Calculated properties

## RhPdPt [Pmmn]
DFT (r2SCAN) results
Rh 4d orbital occupancy per atom: 8.1
mean energy of the filled rhodium 4d states measured from the Fermi level: -2.94 eV
Pd 4d orbital occupancy per atom: 9.2
mean energy of the filled palladium 4d states measured from the Fermi level: -2.80 eV
Pt 5d orbital occupancy per atom: 8.9
mean energy of the filled platinum 5d states measured from the Fermi level: -3.51 eV

## RbK(OH)Br [P21/m]
r²SCAN+rVV10 results
Rb 4p orbital occupancy per atom: 6.0
band center ε_4p − E$_{VBM}$ of occupied Rb states: -9.34 eV
K 3p orbital occupancy per atom: 6.0
band center ε_3p − E$_{VBM}$ of occupied K states: -11.62 eV
O 2p orbital occupancy per atom: 5.3
band center ε_2p − E$_{VBM}$ of occupied O states: -0.97 eV

## NbRhIn [Immm]
DFT (r2SCAN) results
Nb 4d orbital occupancy per atom: 4.2
mean energy of the filled niobium 4d states measured from the Fermi level: -2.32 eV
Rh 4d orbital occupancy per atom: 8.3
mean energy of the filled rhodium 4d states measured from the Fermi level: -2.70 eV
In 5s orbital occupancy per atom: 1.0
mean energy of the filled indium 5s states measured from the Fermi level: -6.77 eV

## ZrCuIn [P-62m]
DFT (r2SCAN) results
In 5p orbital occupancy per atom: 2.6
mean energy of the filled indium 5p states measured from the Fermi level: -3.06 eV

## CaYNi [Cmcm]
DFT (r2SCAN) results
Y 4d orbital occupancy per atom: 2.2
mean energy of the filled yttrium 4d states measured from the Fermi level: -1.83 eV
Ni 3d orbital occupancy per atom: 8.9
mean energy of the filled nickel 3d states measured from the Fermi level: -1.90 eV

## C$_{17}$H$_{12}$N$_2$O [P$\bar{1}$]
r²SCAN+rVV10 results
N 2p orbital occupancy per atom: 3.5
band center ε_2p − E$_{VBM}$ of occupied N states: -3.54 eV

## Hf$_2$Te$_3$ [P$\bar{1}$]
r²SCAN+rVV10 results
Hf 5d orbital occupancy per atom: 3.1
mean energy of the filled hafnium 5d states measured from the Fermi level: -3.15 eV
Te 5s orbital occupancy per atom: 1.7
mean energy of the filled tellurium 5s states measured from the Fermi level: -12.19 eV
Te 5p orbital occupancy per atom: 4.4
mean energy of the filled tellurium 5p states measured from the Fermi level: -3.86 eV

## NiRhP$_6$ [C2/m]
DFT (r2SCAN) results
Ni 3d orbital occupancy per atom: 8.7
mean energy of the filled nickel 3d states measured from the Fermi level: -3.46 eV
Rh 4d orbital occupancy per atom: 8.1
mean energy of the filled rhodium 4d states measured from the Fermi level: -4.12 eV
P 3p orbital occupancy per atom: 3.4
mean energy of the filled phosphorus 3p states measured from the Fermi level: -4.98 eV

## CaCo$_3$Si$_2$ [P6/mmm]
DFT (r2SCAN) results
Co 3d orbital occupancy per atom: 8.0
mean energy of the filled cobalt 3d states measured from the Fermi level: -1.78 eV
Si 3p orbital occupancy per atom: 3.1
mean energy of the filled silicon 3p states measured from the Fermi level: -3.95 eV

## C$_{24}$H$_{24}$N$_{10}$O$_2$Pd [P$\bar{1}$]
r²SCAN+rVV10 results
Pd 4d orbital occupancy per atom: 8.6
band center ε_4d − E$_{VBM}$ of occupied Pd states: -2.20 eV
C 2p orbital occupancy per atom: 2.6
band center ε_2p − E$_{VBM}$ of occupied C states: -5.77 eV
O 2p orbital occupancy per atom: 5.0
band center ε_2p − E$_{VBM}$ of occupied O states: -4.65 eV

## La3Pt2Si2N3 [I4/mmm]
DFT (r2SCAN) results
Si 3p orbital occupancy per atom: 2.4
mean energy of the filled silicon 3p states measured from the Fermi level: -5.09 eV
N 2p orbital occupancy per atom: 4.0
mean energy of the filled nitrogen 2p states measured from the Fermi level: -3.49 eV

## Zn$_{11}$Ga$_{17}$Al [Cm]
DFT (r2SCAN) results
Al 3p orbital occupancy per atom: 2.2
mean energy of the filled aluminum 3p states measured from the Fermi level: -4.89 eV